| Compound | Case | Functional | Remark | Lower limit of log10 of the uptake rate on TiN(100) over that on HfO2 (150 °C) | Lower limit of log10 of the uptake rate on TiN(100) over that on HfO2 (250 °C) | Lower limit of log10 of the uptake rate on TiN(100) over that on HfO2 (350 °C) | Upper limit of log10 of the uptake rate on TiN(100) over that on HfO2 (150 °C) | Upper limit of log10 of the uptake rate on TiN(100) over that on HfO2 (250 °C) | Upper limit of log10 of the uptake rate on TiN(100) over that on HfO2 (350 °C) |
|---|---|---|---|---|---|---|---|---|---|
| bare TiN(100) versus amorphous HfO2 with 6.7 OH per nm² | initial uptake of tetrakis(dimethylamido)hafnium after the inhibitor bis(dimethylamino)dimethylsilane (100 Pa; a full layer wherever it stays), precursor at 10 Pa | transition-state theory on optB88-vdW//r²SCAN+rVV10 (no better than guessing on published processes) | r2SCAN+rVV10 missed its lab check on sticking probabilities; first steps on ideal surfaces, not a film's selectivity; one patch of a glass that a learned potential made; the limits are for a further step that takes 1 s or no time; this approach missed its lab check on selectivity; uptake on HfO2 is rough; uptake on TiN(100) is rough | -26.1 | -23.6 | 8.4 | -17.2 | -13.8 | 13.3 |